Computed values

MgAg2SiTe4 (No. 121) / PET-OMAD-S (machine-learned potential) / bulk modulus K 44 GPa
VIr8 (No. 139) / DFT (PBEsol) / bulk modulus K 371 GPa
MgHfNi2Bi2 (No. 122) / r2SCAN meta-GGA / bulk modulus K 99 GPa
Sr2CaPdAl3Ge2 (Amm2) / MACE-MPA-0 (machine-learned potential) / bulk modulus K 51 GPa
SrCuAs (No. 187) / PET-OMat-S (machine-learned potential) / bulk modulus K 55 GPa
LaNi2Zn5 (No. 71) / PET-OMat-S (machine-learned potential) / bulk modulus K 80 GPa
AuCuSi (No. 216) / SevenNet-0 (machine-learned potential) / bulk modulus K 105 GPa
Ir3Se2Te4 (No. 12) / SevenNet-l3i5 (machine-learned potential) / bulk modulus K 81 GPa
MgLaCuZn (No. 216) / DFT (PBEsol) / bulk modulus K 63 GPa
Mg2MnPd3 (No. 164) / SevenNet-l3i5 (machine-learned potential) (remark: not the ground state) / bulk modulus K 106 GPa
CaScHf2N4 (No. 74) / PET-MAD-S 1.6 (machine-learned potential) / bulk modulus K 200 GPa
Fe3Ni2Pd3 (No. 65) / EAM (force field) / bulk modulus K 158 GPa
RbNaCuSb (No. 11) / r2SCAN meta-GGA / bulk modulus K 24 GPa
Ca4PdAg (P4/mcc) / DFT (PBEsol) / bulk modulus K 36 GPa
La4Zn4Si3Ge (Imm2) / DFT (PBEsol) / bulk modulus K 83 GPa
xenotime-type scandium arsenate / DFT (PBEsol) / bulk modulus K 156 GPa
CsTlCl2 (No. 160) / DFT (PBEsol) / bulk modulus K 18 GPa
Y3IrNi2Al3 (No. 189) / DFT (PBEsol) / bulk modulus K 107 GPa
Sr4MgZnSb2As2 (No. 8) / MACE-MPA-0+D3(BJ) (machine-learned potential) / bulk modulus K 41 GPa
PdNi4 (No. 139) / DFT (PBEsol) / bulk modulus K 221 GPa
Nb4SnC2P (P-6m2) / DFT (PBEsol) / bulk modulus K 200 GPa
Rb2MnI6 (No. 225) / PET-OMat-S (machine-learned potential) / bulk modulus K 8 GPa
Sr4SeSI4 (No. 12) / r²SCAN+D3(BJ) / bulk modulus K 18 GPa
RuPtO4 (No. 14) / MACE-MPA-0 (machine-learned potential) / bulk modulus K 197 GPa